When gaseous CoMe⁻ (quartet, anion of: methylcobalt) is calculated with PBE0-D3(BJ)//ωB97X-D3(BJ) (remark: the doublet is spin-contaminated, so the true gap may differ much; a ground state's spin is unsure), the electronic energy of the doublet relative to the quartet is 0.34 eV.
We ran PBE0-D3(BJ)//ωB97X-D3(BJ) on gaseous CoO(OH)2 (name: dihydroxooxocobalt) (remark: the doublet is spin-contaminated, so the true gap may differ much) and found that its electronic energy of the doublet relative to the quartet is 0.54 eV.
When gaseous WCl2(OH) (name: dichloro(hydroxo)tungsten) is calculated with PBE0-D3(BJ)//ωB97X-D3(BJ) (remark: the doublet is spin-contaminated, so the true gap may differ much), the electronic energy of the doublet relative to the quartet is 0.47 eV.
We ran B2GP-PLYP-D3(BJ)//ωB97X-D3(BJ) on gaseous MoF4⁻ (quartet, anion of: molybdenum tetrafluoride) (remark: the doublet is spin-contaminated, so the true gap may differ much) and found that its electronic energy of the doublet relative to the quartet is 0.52 eV.
We ran PBE0-D3(BJ)//ωB97X-D3(BJ) on gaseous RuBr2(CO)⁺ (quartet, cation of: dibromo(carbonyl)ruthenium) (remark: a ground state's spin is unsure) and found that its electronic energy of the doublet relative to the quartet is 0.16 eV.
We ran r2SCAN-D4//ωB97X-D3(BJ) on gaseous Fe(C4H6)(CO)⁻ (quartet, anion of: (butadiene)(carbonyl)iron) (remark: the doublet is spin-contaminated, so the true gap may differ much) and found that its electronic energy of the doublet relative to the quartet is 0.15 eV.
We ran ωB97M-V//ωB97X-D3(BJ) on gaseous MnMe(CO)4⁺ (quartet, cation of: tetracarbonyl(methyl)manganese) (remark: a ground state's spin is unsure) and found that its electronic energy of the doublet relative to the quartet is 0.11 eV and its electronic energy of the sextet relative to the quartet is -0.10 eV.
When gaseous Ir(OH)⁺ (quartet, cation of: hydroxoiridium) is calculated with r2SCAN-D4//ωB97X-D3(BJ) (remark: the doublet is spin-contaminated, so the true gap may differ much), the electronic energy of the doublet relative to the quartet is 0.35 eV.
When gaseous IrFCl3 (name: trichlorofluoroiridium) is calculated with PBE0-D3(BJ)//ωB97X-D3(BJ), the electronic energy of the doublet relative to the quartet is 0.58 eV.
When gaseous Mo(MeCp)(NO)⁻ (quartet, anion of: (methylcyclopentadienyl)(nitrosyl)molybdenum) is calculated with B2GP-PLYP-D3(BJ)//ωB97X-D3(BJ) (remark: the doublet is spin-contaminated, so the true gap may differ much; spin-contaminated), the electronic energy of the doublet relative to the quartet is 0.27 eV.
We ran B2GP-PLYP-D3(BJ)//ωB97X-D3(BJ) on gaseous WO(OH) (name: hydroxooxotungsten) (remark: the doublet is spin-contaminated, so the true gap may differ much) and found that its electronic energy of the doublet relative to the quartet is 0.37 eV.
When gaseous NiS⁺ (quartet, cation of: nickel monosulfide) is calculated with r2SCAN-D4//ωB97X-D3(BJ) (remark: the doublet is spin-contaminated, so the true gap may differ much), the electronic energy of the doublet relative to the quartet is 0.21 eV.
When gaseous Nb(NH2)2 (name: diamidoniobium) is calculated with PBE0-D3(BJ)//ωB97X-D3(BJ) (remark: the doublet is spin-contaminated, so the true gap may differ much), the electronic energy of the doublet relative to the quartet is 0.41 eV.
We ran B2GP-PLYP-D3(BJ)//ωB97X-D3(BJ) on gaseous RuCl3 (name: ruthenium trichloride) and found that its electronic energy of the doublet relative to the quartet is 0.44 eV and its electronic energy of the sextet relative to the quartet is 0.38 eV.
We ran PBE0-D3(BJ)//ωB97X-D3(BJ) on gaseous PdCl2⁺ (quartet, cation of: palladium dichloride) (remark: the doublet is spin-contaminated, so the true gap may differ much) and found that its electronic energy of the doublet relative to the quartet is 0.31 eV.
We ran PBE0-D3(BJ)//ωB97X-D3(BJ) on gaseous Ru(PhEt)⁻ (quartet, anion of: (ethylbenzene)ruthenium) (remark: the doublet is spin-contaminated, so the true gap may differ much) and found that its electronic energy of the doublet relative to the quartet is 0.35 eV.
When gaseous CoBr⁻ (quartet, anion of: cobalt monobromide) is calculated with r2SCAN-D4//ωB97X-D3(BJ) (remark: the doublet is spin-contaminated, so the true gap may differ much; a ground state's spin is unsure), the electronic energy of the doublet relative to the quartet is 0.41 eV.
When gaseous IrO (name: iridium monoxide) is calculated with r2SCAN-D4//ωB97X-D3(BJ) (remark: the doublet is spin-contaminated, so the true gap may differ much; a ground state's spin is unsure), the electronic energy of the doublet relative to the quartet is -0.04 eV.
We ran B2GP-PLYP-D3(BJ)//ωB97X-D3(BJ) on gaseous Ti(SH) (name: (sulfanyl)titanium) (remark: the doublet is spin-contaminated, so the true gap may differ much) and found that its electronic energy of the doublet relative to the quartet is 0.35 eV.
We ran B2GP-PLYP-D3(BJ)//ωB97X-D3(BJ) on gaseous NbS (name: niobium monosulfide) (remark: the doublet is spin-contaminated, so the true gap may differ much) and found that its electronic energy of the doublet relative to the quartet is 0.40 eV.
We ran PBE0-D3(BJ)//ωB97X-D3(BJ) on gaseous RhOI⁻ (quartet, anion of: iodooxorhodium) (remark: the doublet is spin-contaminated, so the true gap may differ much) and found that its electronic energy of the doublet relative to the quartet is 0.27 eV.
When gaseous CoCp(NH3)⁺ (quartet, cation of: ammine(cyclopentadienyl)cobalt) is calculated with B2GP-PLYP-D3(BJ)//ωB97X-D3(BJ) (remark: the doublet is spin-contaminated, so the true gap may differ much), the electronic energy of the doublet relative to the quartet is 0.65 eV.
We ran ωB97M-V//ωB97X-D3(BJ) on gaseous Cr(CO)2⁻ (quartet, anion of: dicarbonylchromium) (remark: the doublet is spin-contaminated, so the true gap may differ much; a ground state's spin is unsure; spin-contaminated) and found that its electronic energy of the doublet relative to the quartet is 0.44 eV.
We ran PBE0-D3(BJ)//ωB97X-D3(BJ) on gaseous Mo(NMe2)2⁺ (quartet, cation of: bis(dimethylamido)molybdenum) (remark: the doublet is spin-contaminated, so the true gap may differ much) and found that its electronic energy of the doublet relative to the quartet is 0.58 eV.